At the r2SCAN level, WFeB (013) in Pnma, #62 shows a surface energy of 3.40 J m⁻².

At the r2SCAN+rVV10 level, Ga2TeSe2 (211) in I41md, #109 (remark: may be polar) shows a surface energy of 0.62 J m⁻².

According to r2SCAN, Ag5Al3 (001) in Amm2, #38 has a surface energy of 0.76 J m⁻².

According to r2SCAN, Ba2ZnTeO6 (11-1) in C2/m, #12 has a surface energy of 0.82 J m⁻².

According to r2SCAN, CuMgInTe3 (201) in Cm, #8 (remark: may be polar) has a surface energy of 0.40 J m⁻².

At the r2SCAN level, Y3CBi (001) in Cmmm, #65 shows a surface energy of 0.88 J m⁻².

According to r2SCAN, spinel disodium tungstate (100) has a surface energy of 0.54 J m⁻².

According to PBEsol, Sr2Nb5O9 (001) in P4/mmm, #123 has a surface energy of 1.08 J m⁻².

According to r2SCAN, the (11-20) surface of wurtzite ZnTe in P63mc has a surface energy of 0.27 J m⁻². When ZnTe (F-43m) is measured, the surface energy is 0.56 J/m² ((110) face, fracture energy, fracture experiments).

At the PBEsol level, ScZr2In (112) in I4/mmm, #139 shows a surface energy of 1.51 J m⁻².

According to r2SCAN, KAlTiO4 (10-10) in P31c, #159 (remark: may be polar) has a surface energy of 1.47 J m⁻².

According to r2SCAN+rVV10, Zr3In (110) in Pm-3m, #221 has a surface energy of 2.09 J m⁻².

At the r2SCAN level, ordered ZnTe0.25Se0.75 (001) in I-42m, #121 shows a surface energy of 0.54 J m⁻².

At the r2SCAN level, Ga2Ti7O6 (111) in C2/m, #12 shows a surface energy of 1.44 J m⁻².

According to r2SCAN, ordered Sc0.5Ga0.5N (110) in Pmc21, #26 has a surface energy of 1.51 J m⁻².

At the r2SCAN level, Ca2Pt8Si (160) in Amm2, #38 shows a surface energy of 1.51 J m⁻².

At the r2SCAN level, the (111) surface of HfNb2Mo in Fm-3m shows a surface energy of 2.46 J m⁻².

At the r2SCAN level, the (105) surface of TaRu2 in I4/mmm (remark: perhaps lowered by a distortion) shows a surface energy of 2.40 J m⁻².

According to r2SCAN, Bi2InTaO7 (112) in Imma, #74 (remark: perhaps lowered by a distortion) has a surface energy of 0.76 J m⁻².

At the r2SCAN+rVV10 level, half-Heusler titanium nickel tin (110) (without spin polarization) shows a surface energy of 2.27 J m⁻².

At the r2SCAN level, RbLaS4 (110) in P4/nbm, #125 shows a surface energy of 0.33 J m⁻².

According to r2SCAN, the (331) surface of Sc4RhIn in F-43m has a surface energy of 1.36 J m⁻².

At the PBEsol level, beta-diniobium nitride (20-21) shows a surface energy of 2.93 J m⁻².

At the r2SCAN level, Zr4BN (100) in Cmmm, #65 shows a surface energy of 1.91 J m⁻².

According to r2SCAN, SmFe2Ge2 (104) in I4/mmm, #139 has a surface energy of 1.35 J m⁻².

At the r2SCAN+rVV10 level, HgGa2GeAs4 (110) in I-42m, #121 shows a surface energy of 0.72 J m⁻².

At the r2SCAN level, the (010) surface of BaGa2SiSe6 in P1 shows a surface energy of 0.35 J m⁻².

According to r2SCAN, Na2ZnBr4 (121) in Pnma, #62 has a surface energy of 0.19 J m⁻².

At the r2SCAN level, the (10-11) surface of Y3AlO6 in R-3 shows a surface energy of 1.40 J m⁻².

At the r2SCAN level, the (10-12) surface of Ca5CuSi3 in P63/mcm (remark: perhaps lowered by a distortion) shows a surface energy of 0.41 J m⁻².

At the r2SCAN+rVV10 level, the (110) surface of chalcopyrite ZnSnAs2 in I-42d shows a surface energy of 0.80 J m⁻².

According to r2SCAN, U3Ni3Sn4 (211) in I-43d, #220 has a surface energy of 1.29 J m⁻².